Simulation summary

Q: What does rev-vdW-DF2 give for TaCp(CO)2 adsorbed on Al-terminated Al3Ta(110) (remark: some starts fell apart, so it may be short-lived)?
A: The net charge of the adsorbed species by Bader analysis is -1.68 e, the adsorption-induced work function shift Δφ for a surface area of 1.86 nm² per adsorbate is -0.01 eV and the maximum harmonic vibrational wavenumber of the adsorbate is 3161 cm^-1.

Q: What does r²SCAN+rVV10 give for lone magnesium atom on a free-standing one-layer 1T-TiS$_2$ membrane with one missing S atom in the top face (remark: this method missed its lab check)?
A: The transition-state energy relative to the isolated atom, for passage through the sheet is -0.38 eV, the transition-state energy for passing through the sheet, relative to bulk Mg is 1.44 eV and the energy of the penetration transition state referenced to the adatom on the pristine sheet is 2.47 eV.

Task: estimate the HISS result for P on O's site in monoclinic HfO2 [P21/c] (on the O site with 4 Hf neighbours at a mean 2.20 Å, net spin 1 μB at charge +4 and 0 μB at charge +3) (remark: it has rearranged away from the named sites; one charge is never the lowest (negative U); an unsure charge correction; such values missed their lab check).
Answer: Franck–Condon shift d$_{FC}$ in charge state +4, from the geometry of charge state +3 1.03 eV, S$_{HR}$ in charge state +4, from the geometry of charge state +3 27, effective phonon energy ħΩ in charge state +4, along the +4/+3 configuration coordinate 31 meV, Franck–Condon shift d$_{FC}$ in charge state +3, from the geometry of charge state +4 1.05 eV, S$_{HR}$ in charge state +3, from the geometry of charge state +4 28 and effective phonon energy ħΩ in charge state +3, along the +4/+3 configuration coordinate 31 meV

Q: What does rev-vdW-DF2//r²SCAN+rVV10 give for the reaction [C4H9S]* + Mo(MeCp)(CO)2(NO) → [C4H9S]Mo(MeCp)(CO)(NO)* + CO (Mo(MeCp)(CO)2(NO) = dicarbonyl(methylcyclopentadienyl)(nitrosyl)molybdenum) at a full inhibitor layer of butanethiol (bound by BuSH → C4H9S* + ½ H2; 5.9 per nm²), less one molecule per cell, on bare Mo(110) surface (slab cell with a surface area of 1.54 nm²) (remark: not checked against measurements; from a constrained structure, not a true saddle; the top may be a constrained point on the way into the layer)?
A: The energy of the transition state with respect to the separated reactants is 1.82 eV.

Task: estimate the r2SCAN result for δ-Al$_3$Ni$_2$ [#164] (remark: not checked against measurements).
Answer: specific Sharvin conductance, (0001) plane 0.416 ×10¹⁵ S/m², specific Sharvin conductance, (10$\bar{1}$0) plane 0.568 ×10¹⁵ S/m², specific Sharvin conductance, (11$\bar{2}$0) plane 0.563 ×10¹⁵ S/m², specific Sharvin conductance, (10$\bar{1}$1) plane 0.536 ×10¹⁵ S/m² and average Sharvin conductance per unit area over all plane orientations 0.526 ×10¹⁵ S/m²

Task: estimate the HSE06 result for tellurium incorporated on the oxygen sublattice (TeO) in beta-Ga$_2$O$_3$ [#12] (O site with Ga coordination number 3 and average bond distance 1.91 Å, supercell moment 1 μB for charge +3, 0 μB for charge +2) (remark: one charge is never the lowest (negative U)).
Answer: mass-weighted atomic displacement between the relaxed +3 and +2 charge states 4.18 amu^½ Å and peak atomic displacement for the +3/+2 charge-state pair 0.32 Å

Task: estimate the rev-vdW-DF2 result for an adlayer of NH2 on Si-terminated CoSi2(111) (1.12 nm² cell) (remark: not checked against measurements; the surface itself rearranges; may be far too high, as forms that rebuild the surface were set aside).
Answer: average formation energy per adsorbate with respect to NH$_3$ and H$_2$ gases, 17.0 adsorbates/nm² 0.07 eV

Q: What does LDA on r²SCAN+rVV10 geometries give for a free-standing (10-10) film of 6 cation layers cut from wurtzite (P63mc) GaN (2×1 cell, with 3 H2O taken up on each face per 33 Å² cell) (remark: not checked against measurements)?
A: The E$_{rel}$ (refs. bulk P63mc WZ and free H$_2$O, 0 K) is -199.1 meV per cation.